DFT results

| formula | symmetry | system | theory | remark | result |
|---|---|---|---|---|---|
| CoAl | #221 | free-standing [110] nanowire (d = 1.91 nm), 102-atom Al₅₁Co₅₁ repeat unit | r2SCAN on rescaled PBEsol geometries | - | density of states at the Fermi level 0.278 states/(eV atom) |
| RuO₂ on the mixed aluminum/ruthenium-terminated RuAl (110) surface | - | - | optB88-vdW//rev-vdW-DF2 | the same calculation in rev-vdW-DF2 missed its lab check | adsorption energy (negative if bound) -5.32 eV; formation energy (against Ru(s), H2O(g) and H2(g)) 0.45 eV |
| low-cristobalite SiO₂(101) carrying 4.9 single (Q³) SiOH groups per 100 Å² | - | reaction Y-O-H* + TiCl4 → Y-O-TiCl3* + HCl (next cycle's ligand exchange; following O-H* + YCp3 → O-Y(C5H5)2* + CpH and then O-Y(C5H5)2* + H2O → O-Y(C5H5)(OH)* + CpH and then O-Y(C5H5)(OH)* + H2O → O-Y(OH)2* + CpH; the grafted Y is bonded to three O and one OH of the surface), slab area 1.63 nm² per cell | HSE06-D3(BJ)//r2SCAN+rVV10 | not checked against measurements; a surface group had already gained or lost an atom, unlike in the equation; the starting fragment isn't quite the equation's | adsorption energy before reaction (negative if bound) -2.07 eV; reaction energy (from the separated reactants to the separated products) -1.11 eV; reaction energy (from the separated reactants to the separated products, at the best site found) -1.23 eV; reaction energy (from the separated reactants to the adsorbed products, before desorption) -1.51 eV; desorption energy of the gaseous product 0.40 eV |
| In-Ga-O in the amorphous phase (In:Ga at. ratio 2:1) | - | H atom (neighbours Ga at 1.61 Å (which has 3 O), Ga at 1.83 Å (4 O); nearest O at 2.50 and 2.50 Å) at an O vacancy holding two H (charge +2; as one H on metal and a hydroxyl; the missing O was bonded to 2 In and 2 Ga; nearest metals Ga at 1.8 Å, Ga at 1.9 Å, In at 2.7 Å, In at 3.2 Å and Ga at 3.5 Å) | LAK on r2SCAN geometries | such values missed their lab check, which had only other elements; a learned potential made the glass; includes a lasting rearrangement of the glass | quadrupole coupling C_Q of ²H 0.082 MHz; field-gradient asymmetry η 0.34 |